Simulation summary

VP2O7 (I212121) by r2SCAN+U → G-modulus 40 GPa, tensile modulus 94 GPa